Simulation summary

PBEsol gives Cu [R-3m] a polycrystalline longitudinal sound velocity of 5.121 km/s, a transverse sound velocity v_t of the polycrystalline aggregate of 2.507 km/s and a Debye temperature Θ_D from the average sound velocity of 372.9 K. When Cu (Fm-3m) is measured, the longitudinal speed of sound is 5.01 km/s (approximate) and the transverse speed of sound is 2.27 km/s (298 K). When Cu (phase not stated) is measured, the Debye temperature is 343 K (low temperature limit).
PBEsol gives CdZn4O5 [R3m] (+1% biaxial strain in the (0001) plane) a mean atomic volume of 13 Å3/atom.